DFT results

| formula | system | theory | remark | result |
|---|---|---|---|---|
| non-crystalline Ga2O3 | Ga atom (neighbours O at 1.86, 1.92 and 1.94 Å; H at 1.54 Å; nearest metal Ga at 3.16 Å; 1.54 Å from the defect) at an O vacancy holding one H (charge +1; as H on metal; the missing O was bonded to 3 Ga; nearest metals Ga at 1.7 Å, Ga at 2.5 Å, Ga at 2.6 Å, Ga at 3.6 Å and Ga at 3.6 Å) | LAK ΔSCF on r2SCAN geometries | not checked against measurements; a learned potential made the glass; includes a lasting rearrangement of the glass; without the cell's charged background, about 0.2 eV higher per unit of positive charge | ΔBE(Ga 2p) relative to the Ga mean in the defect-free film 0.09 eV |
| a-InGaZnO4 at a low density of 5.53 g/cm³ | Ga atom (neighbours O at 1.83, 1.91 and 1.95 Å; H at 1.54 Å; nearest metal Ga at 2.68 Å; 1.54 Å from the defect) at interstitial H (charge -1; as H on metal; nearest metals Ga at 1.5 Å, Ga at 2.5 Å, Ga at 2.6 Å, Zn at 3.2 Å and Ga at 3.4 Å) | r2SCAN ΔSCF | not checked against measurements; a learned potential made the glass; usually not the lowest form at this charge; includes a lasting rearrangement of the glass; without the cell's charged background, about 0.2 eV higher per unit of positive charge | ΔBE(Ga 2p) relative to the Ga mean in the defect-free film 0.19 eV |
| GaN | phosphorus-on-nitrogen substitution complexed with a gallium self-interstitial, charge +3, atom: Ga with 3 N at 1.96 to 1.98 Å, 1 P at 2.42 Å and 6 Ga at 2.43 to 2.62 Å, part of the defect | HSE06 ΔSCF on r2SCAN geometries | such values missed their lab check, which had only other elements | Ga 2p BE shift vs. pristine crystal 2.76 eV |
| amorphous In-Ga mixed oxide with a molar In-to-Ga ratio of 1:2 | Ga atom (neighbours O at 1.84, 1.85, 1.86 and 1.88 Å; nearest metal Ga at 2.87 Å; 2.15 Å from the defect) at an O vacancy (charge +2; the missing O was bonded to 4 Ga; nearest metals Ga at 2.1 Å, Ga at 2.1 Å, Ga at 2.1 Å, Ga at 2.2 Å and Ga at 3.3 Å) | r2SCAN ΔSCF | not checked against measurements; a learned potential made the glass; without the cell's charged background, about 0.2 eV higher per unit of positive charge | ΔBE(Ga 2p) relative to the Ga mean in the defect-free film 0.68 eV |
| amorphous multicomponent oxide with In, Ga and Zn cations in a mole ratio of 2:1:1 | Ga atom (neighbours O at 1.88, 1.89, 1.91, 1.96 and 2.19 Å; nearest metal Zn at 2.94 Å), defect-free, melt-quenched sample 5 | LAK ΔSCF on r2SCAN geometries | not checked against measurements; a learned potential made the glass | ΔBE(Ga 2p) relative to the Ga mean in the defect-free film -0.19 eV |